Calculated properties

r2SCAN meta-GGA gives a neutral Pd vacancy defect (Vac_Pd) in yttrium palladium germanide (YPdGe) in Imm2 (4d position, fractional coordinates 0, 0.23, 0.72, Pd-rich chemical potential) a formation energy before geometry optimization of 2.12 eV and a variation of the total magnetic moment of 0.0 Bohr magnetons.
r2SCAN meta-GGA predicts that copper niobium telluride (CuNbTe2) in P21/m has a Cu–Cu nearest-neighbor distance of 2.51 Å, a d_NN(Cu–Te) of 2.59 Å and a d_NN(Nb–Te) of 2.78 Å.